Computed values

When tetragonal lutetium oxychloride (LuOCl) (P4/nmm) is calculated with HSE, the calculated E_g is 6.16 eV.